First-principles data

Cs2InBr5 in P4/mmm by SevenNet-l3i5 (machine-learned potential) -> formation energy -1.46 eV atom⁻¹
LaCo2Al2B in P4/mmm by PET-OMat-S (machine-learned potential) -> formation energy -0.44 eV atom⁻¹
ferroelectric NaNO2 by SevenNet-0 (machine-learned potential) -> formation energy -0.93 eV atom⁻¹; vs expt.: formation enthalpy -359 kJ/mol (rhombic, 298 K)
CaMgAu2Sn in I-4m2 by SevenNet-0 (machine-learned potential) -> formation energy -0.62 eV atom⁻¹
SrMgCu2Si2 in P-3m1 by PET-OMat-S (machine-learned potential) -> formation energy -0.29 eV atom⁻¹
Ca3MgN in Pm-3m by optB88-vdW -> formation energy -0.58 eV atom⁻¹
Ba6CoNi2Ge3 in Cm by PBEsol -> formation energy -0.34 eV atom⁻¹
LiYTe2 in P4/mmm by PET-OMat-S (machine-learned potential) -> formation energy -1.24 eV atom⁻¹
Tl3Ga3S3Te2Se in P31m by LDA -> formation energy -0.28 eV atom⁻¹
Y4PdZn in P4/mmm by HSE06 -> formation energy -0.46 eV atom⁻¹
Zr2TaSe4Te2 in C2/m by PBEsol -> formation energy -0.99 eV atom⁻¹
Zn2SnSiSb2P2 in P1 by HSE06 -> formation energy -0.17 eV atom⁻¹
Ba2MgS2Cl2 in I4/mmm by PET-OMAD-S (machine-learned potential) -> formation energy -2.10 eV atom⁻¹
ordered Cd0.5Hg0.5S in P3m1 by PBEsol -> formation energy -0.42 eV atom⁻¹
YScCu in I4mm by SevenNet-l3i5 (machine-learned potential) -> formation energy -0.15 eV atom⁻¹
Ti2MoAl2 in C2/m by MS0 -> formation energy -0.31 eV atom⁻¹
TiTa3Zr2N6 in R32 by HSE06 -> formation energy -1.48 eV atom⁻¹
ScGe2TaO8 in I-4m2 by r²SCAN -> formation energy -2.58 eV atom⁻¹
RbVOBr4 in C2 by WC (remark: doubtful: it includes the strain energy of another functional's geometry) -> formation energy -1.44 eV atom⁻¹
Hf2WS3Te3 in P3m1 by LDA (remark: doubtful: it includes the strain energy of another functional's geometry) -> formation energy -0.83 eV atom⁻¹
Ta4Mo3 in P6/mmm by MS1 -> formation energy 0.02 eV atom⁻¹
MgAgF4 in P21/c by LDA (remark: doubtful: it includes the strain energy of another functional's geometry) -> formation energy -2.50 eV atom⁻¹
NbCu3 in Pm-3m by rSCAN -> formation energy 0.39 eV atom⁻¹
NbTe in P63/mmc by PET-MAD-S 1.6 (machine-learned potential) -> formation energy -0.21 eV atom⁻¹
V6MoRh in Cmmm by r²SCAN -> formation energy -0.23 eV atom⁻¹
PbAu2ZnGa in P3m1 by PBEsol -> formation energy -0.07 eV atom⁻¹
Ta4Nb in R-3m by MACE-MPA-0 (machine-learned potential) -> formation energy 0.00 eV atom⁻¹
B2 TiRh in Pm-3m by LDA -> formation energy -0.73 eV atom⁻¹; vs expt.: TiRh (phase not stated): formation enthalpy -143 kJ/mol (calorimetry at 1400 K, high-temperature mixing calorimetry)
Ga4AlAs2Bi3 in Imm2 by r²SCAN -> formation energy -0.17 eV atom⁻¹
RuCu3Ni2 in P3m1 by optB88-vdW (remark: doubtful: it includes the strain energy of another functional's geometry) -> formation energy 0.15 eV atom⁻¹
ordered AlP0.75As0.25 in I-42m by LDA -> formation energy -0.57 eV atom⁻¹
CsKHgSe2 in I-4m2 by HSE06 -> formation energy -0.78 eV atom⁻¹